First-principles data

Task: estimate the HSE06 hybrid DFT result for orthorhombic MgPt3O6 (Cmmm, no. 65).
Answer: volume 11.1 Å³ per atom